[DD-RSH-CAM with spin-orbit coupling] ordered Cd0.5Zn0.5Te (I-42d): theoretical band gap = 2.01 eV
[HSE06 hybrid DFT] Mg2TeO5 (C2/c): theoretical band gap = 4.45 eV